Computed values

Compound & Case & Method & Remark & O 1s binding energy shift in the initial-state approximation, relative to the O mean in the pristine film [eV] & Change in the atom's initial-state O 1s binding energy on introducing the defect [eV] \\
\hline
amorphous InGaZnO4 of low density (4.75 g/cm³) & O atom (bonded to 2 In and 1 Zn; 2.96 Å from the defect) at an O vacancy (charge +2; the missing O was bonded to 2 In and 1 Ga; nearest metals Ga at 2.0 Å, In at 2.4 Å, Zn at 2.8 Å, Ga at 2.8 Å and In at 2.8 Å) & r²SCAN & not checked against measurements; a learned potential made the glass; includes a lasting rearrangement of the glass; without the cell's charged background, about 0.2 eV higher per unit of positive charge; with the core hole its sign may differ & 0.13 & 0.70 \\